Tl2ZrI2Br4 (C2/m)
functional: HSE06
calculated band gap: 3.05 eV

SrGe2O5 (Cmce)
functional: HSE06
calculated band gap: 4.12 eV

Zn2Te3O7(TeO3) (Pnma)
functional: r2SCAN shifted to the HSE06 gap
refractive index at long wavelengths: 2.09
electronic permittivity: 4.38
refractive index at 589 nm: 2.16
birefringence at long wavelengths: 0.120
birefringence at 589 nm: 0.142
Abbe number: 21

Ti4GeBi2 (I4/mcm)
functional: r²SCAN
mean Bader charge (Ti): 1.02 e
mean Bader charge (Ge): -1.64 e
mean Bader charge (Bi): -1.22 e

Zn6Ga5Al (No. 12)
functional: r²SCAN
width of hyperbolic range: 0.00 eV
mean interband ε2 from 800 to 2500 nm: 35

HgTl2S (No. 160)
functional: r2SCAN+rVV10
nearest neighbours (Tl–S): 2.89 Å
nearest neighbours (Hg–Tl): 3.39 Å

Cu4AuAl (No. 12)
functional: r²SCAN
bulk modulus: 155 GPa

Rb2Na2CeS4 (No. 12)
functional: r2SCAN+rVV10
volume: 27.2 Å³ per atom

SrYAgS3 (No. 62)
functional: r2SCAN shifted to the HSE06 gap
refractive index at long wavelengths: 2.39
electronic permittivity: 5.71
refractive index at 589 nm: 2.54
birefringence at long wavelengths: 0.021
birefringence at 589 nm: 0.035
onset of direct absorption at 1 per μm: 2.58 eV

Ta2FeB2 (Immm)
functional: r²SCAN
permittivity at 633 nm (ε1): 2.8
permittivity at 633 nm (ε2): 18

C12H9ClFNO3 (No. 2)
functional: r2SCAN+rVV10
electrons per atom (filled shells, C 2p): 2.6
band centre from the valence band top (filled shells, C 2p): -5.37 eV
electrons per atom (filled shells, H 1s): 0.7
band centre from the valence band top (filled shells, H 1s): -5.70 eV
electrons per atom (filled shells, O 2p): 4.7
band centre from the valence band top (filled shells, O 2p): -3.42 eV

C15H17BrN2O4 (No. 4)
functional: r2SCAN+rVV10
mean Bader basin volume (C): 8.8 Å³
mean Bader basin volume (H): 6.2 Å³
mean Bader basin volume (O): 16.8 Å³
mean Bader basin volume (N): 12.1 Å³
mean Bader basin volume (Br): 38.0 Å³

MnNbCl6 (C2/c)
functional: r2SCAN+U+rVV10
electron mass (at 24° from the normal to the bc plane): 4.2 m_e
electron mass (at 4° from [10−1]): 7.2 m_e
electron mass (along b): 15 m_e

Ba2TiS4 (No. 14)
functional: r2SCAN+rVV10
hole mass (along b): 1.9 m_e
hole mass (at 2° from a): 2.4 m_e
hole mass (at 2° from the normal to the ab plane): 37 m_e

Fr2KMoCl6 (No. 225)
functional: HSE06
calculated band gap: 3.66 eV

Ag2Se (No. 62)
functional: r²SCAN
hydrostatic bulk modulus: 61.8 GPa

C10H22 (P-1)
functional: r2SCAN+rVV10
elastic constant (C44): 4.3 GPa
elastic constant (C55): 7.0 GPa
elastic constant (C66): 3.7 GPa
elastic constant (C14): 1.0 GPa
elastic constant (C15): 0.9 GPa
elastic constant (C16): -0.6 GPa

MgAuIn2 (No. 63)
functional: r²SCAN
shear modulus: 20.5 GPa
Young's modulus: 56.1 GPa
Poisson ratio: 0.37
density: 8.55 g/cm³
hydrostatic bulk modulus: 69.7 GPa
universal anisotropy index: 2.2

Rb3Ce2NpS6 (No. 12)
functional: HSE06
calculated least direct gap: 2.16 eV

AuTi3N2 (No. 194)
functional: r²SCAN
resistivity times mean free path along worst axis: 11.5 ×10⁻¹⁶ Ω m²

MgZrBi (No. 129)
functional: r²SCAN
states at the Fermi level: 0.24 per eV per atom

Ta2Ru5SiB2 (No. 127)
functional: r²SCAN
remark: metallic, and in good metals electrons carry most of the heat
bulk over shear modulus: 1.83
longitudinal sound speed: 6.60 km/s
transverse sound speed: 3.71 km/s
mean sound speed: 4.12 km/s
Debye temperature: 529 K
minimum lattice thermal conductivity: 1.4 W/(m K)

Ba2Pd4Bi3Sb (No. 115)
functional: r2SCAN+rVV10
density: 9.39 g/cm³

Sc5Al2As (No. 140)
functional: r²SCAN
electrons per atom (filled shells, As 4p): 4.1
band centre from the Fermi level (filled shells, As 4p): -3.54 eV

LaPdPt3B (P6/mmm)
functional: r²SCAN
states at the Fermi level: 0.32 per eV per atom

Ti6ZnAl3 (No. 11)
functional: r²SCAN
mean Bader basin volume (Ti): 14.0 Å³
mean Bader basin volume (Zn): 18.9 Å³
mean Bader basin volume (Al): 20.1 Å³

La4Co4Ga (C2/m)
functional: r²SCAN
electrons per atom (filled shells, La 5d): 2.3
band centre from the Fermi level (filled shells, La 5d): -1.81 eV
electrons per atom (filled shells, La 4f): 0.2
band centre from the Fermi level (filled shells, La 4f): -1.32 eV
electrons per atom (filled shells, Co 3d): 7.8
band centre from the Fermi level (filled shells, Co 3d): -2.06 eV

Co(SO4)F (No. 2)
functional: HSE06
calculated band gap: 2.64 eV

PbBiO2I (Cmcm)
functional: r²SCAN
distance to the next valence band: 0.00 eV

CdH2I5 (P1)
functional: r2SCAN+rVV10
nearest neighbours (H–I): 1.78 Å
nearest neighbours (Cd–I): 2.74 Å

Ca6Pd2Ga (No. 71)
functional: r²SCAN
energy of formation: -0.46 eV per atom

La2MgAu4Al3 (No. 115)
functional: r²SCAN
shear modulus: 30.7 GPa
Young's modulus: 83.0 GPa
Poisson ratio: 0.35
density: 9.11 g/cm³
hydrostatic bulk modulus: 92.5 GPa
universal anisotropy index: 0.39